Computed values

Calculations on the (11-20) face of AlGa2Pt2 in #164 (thickness t = 12.7 Å) with PBEsol yield a computed energy band gap of 0.00 eV.
With MACE-MPA-0 (machine-learned potential), we obtain for Ga2Au8Sc in #2 a K0 of 113 GPa.
With LDA, we obtain for the (010) surface of Pb5Sn2Se7 in C2/m (13.4 Å film) a computed energy band gap of 0.56 eV.
With r2SCAN+SOC, we obtain for MoV2Se6 in #2 a density of electronic states g(E) within roughly 0.4 eV on either side of the Fermi level of 0.409 states/eV per atom.
Calculations on K2RbH2F in #139 with r2SCAN yield an electron band mass of 0.83 m_e.
Calculations on the (110) face of AgAuSr in #62 (thickness t = 4.0 Å) with optB88-vdW (remark: doubtful: it includes the strain energy of another functional's geometry) yield a surface energy σ of 1.05 J/m².
With r2SCAN, we obtain for the (001) face of InIrO4 in #13 (thickness t = 7.9 Å) a density of electronic states g(E) within roughly 0.2 eV on either side of the Fermi level of 0.600 states/eV per atom.
Calculations on substitutional Ag on the Mg site (Ag_Mg) in TlMgKSiTe4 in #23 (sublattice concentration 1/4) with mBEEF (remark: doubtful: it includes the strain energy of another functional's geometry) yield a substitutional energy of 2.31 eV.
Calculations on the (10-10) surface of Fe7GaAl4 in P-3m1 (3.5 Å film) with mBEEF yield a magnetic moment of 1.47 Bohr magnetons per atom.
With PET-OMAD-S (machine-learned potential), we obtain for Al8Ag in #139 a wavenumber of the lowest-lying optical phonon at the Brillouin zone centre (negative if imaginary) of 85.14 cm⁻¹.
With MS-PBEl, we obtain for the neutral C interstitial (C_i) in Pt8Mn in #139 (manganese-rich, 27 atoms/cell) (remark: doubtful: it includes the strain energy of another functional's geometry) an energy of formation of 2.59 eV.
Calculations on Sc3Pt2Sn3 in P-62m with PET-OMat-S (machine-learned potential) yield a K0 of 89 GPa.
With PBEsol, we obtain for In5RuY in #123 a density of electronic states g(E) within roughly 0.4 eV on either side of the Fermi level of 0.414 states/eV per atom.
Calculations on substitutional Ga on the Zn site (Ga_Zn) in ZnFr2Se2 in #72 (sublattice concentration 1/6) with r2SCAN yield a length of lattice vector a of 7.619 Å, a cell length b of 14.76 Å, a c-axis lattice parameter of 6.782 Å, an average distance from the dopant site to its 4 nearest neighbors of 2.645 Å and a change in average atomic volume of 1.024 %.
Calculations on the (10-10) face of SnIn6Au2 in #164 (thickness t = 8.0 Å) with PBEsol (remark: doubtful) yield a density of electronic states g(E) within roughly 0.2 eV on either side of the Fermi level of 0.399 states/eV per atom.
Calculations on the (10-10) face of Cr2Mo in #194 (thickness t = 8.2 Å) with HSE06 yield a work function φ of 4.52 eV.